Simulation summary

With PBEsol + transition-state theory with r²SCAN vibrations, we obtain for zirconium monosilicide (Cmcm) (0.2 atomic percent excess zirconium) (remark: the same calculation in r2SCAN missed its lab check on diffusion in compounds; a lower path may exist) a Arrhenius activation energy at 300 °C of the net-transport (not tracer) diffusivity of Si (along b) of 4.49 eV, a log10 of the net-transport (not tracer) diffusivity of Si in cm²/s at 100 °C (along b) of -62.7, a log10 of the net-transport (not tracer) diffusivity of Si in cm²/s at 300 °C (along b) of -41.5 and a log10 of the net-transport (not tracer) diffusivity of Si in cm²/s at 400 °C (along b) of -35.6.
Calculations on pentatungsten trisilicide (I4/mcm) (at stoichiometry) with RPBE + transition-state theory with r²SCAN vibrations (remark: the same calculation in r2SCAN missed its lab check on diffusion in compounds; leaves out a mechanism that could be faster; a lower path may exist) yield a Arrhenius activation energy at 300 °C of the net-transport (not tracer) diffusivity of Si (in the basal plane) of 6.03 eV, a log10 of the net-transport (not tracer) diffusivity of Si in cm²/s at 100 °C (in the basal plane) of -78.5, a log10 of the net-transport (not tracer) diffusivity of Si in cm²/s at 300 °C (in the basal plane) of -50.3 and a log10 of the net-transport (not tracer) diffusivity of Si in cm²/s at 400 °C (in the basal plane) of -42.4.